Computed values

r2SCAN+U predicts that triclinic V4Ta4CuSr7O24 in P1, triclinic has a shear modulus G of 95 GPa and a tensile modulus of 237 GPa.
r2SCAN+rVV10 gives rhombohedral In2TeSe5 in R3m, rhombohedral a shear modulus G of 16 GPa and a tensile modulus of 40 GPa.
r2SCAN+rVV10 gives tetragonal SnTiPbO6 in P42nm, tetragonal a shear modulus G of 85 GPa and a tensile modulus of 224 GPa.
DFT (r2SCAN) predicts that rhombohedral Ga4Ni3 in R-3m, rhombohedral has a shear modulus G of 42 GPa and a tensile modulus of 116 GPa.
r2SCAN+rVV10 gives tetragonal GaCuSiTe4 in I-4, tetragonal a shear modulus G of 24 GPa and a tensile modulus of 61 GPa.
DFT (r2SCAN) predicts that hexagonal ZnBaGe in P-6m2, hexagonal has a shear modulus G of 32 GPa and a tensile modulus of 78 GPa.
DFT-PBEsol gives orthorhombic Re5WNb2N12 in Amm2, orthorhombic a shear modulus G of 134 GPa and a tensile modulus of 340 GPa.
DFT (r2SCAN) gives Mn9Ga8S20 in P3m1 a shear modulus G of 15 GPa and a tensile modulus of 37 GPa.
DFT (LDA) predicts that Ir2Pd in P-3m1 has a shear modulus G of 161 GPa and a tensile modulus of 416 GPa.
DFT (r2SCAN) predicts that monoclinic Al2Mg2LiPTe4 in P21/c, monoclinic has a shear modulus G of 16 GPa and a tensile modulus of 41 GPa.
r2SCAN+rVV10 gives cubic MoTlO3 in Pm-3m, cubic a shear modulus G of 112 GPa and a tensile modulus of 287 GPa.
DFT (r2SCAN) predicts that Tl3TaO4 in P63 has a shear modulus G of 5 GPa and a tensile modulus of 11 GPa.
DFT (r2SCAN) predicts that orthorhombic W4K4O13 in Cmcm, orthorhombic has a shear modulus G of 73 GPa and a tensile modulus of 182 GPa.
DFT (r2SCAN) gives Th2CuAl in Amm2 a shear modulus G of 25 GPa and a tensile modulus of 67 GPa.
DFT (r2SCAN) gives cubic Zr3HfO in Pm-3m, cubic a shear modulus G of 73 GPa and a tensile modulus of 186 GPa.
DFT (r2SCAN) predicts that Zr5CTe3 in Pnma has a shear modulus G of 33 GPa and a tensile modulus of 82 GPa.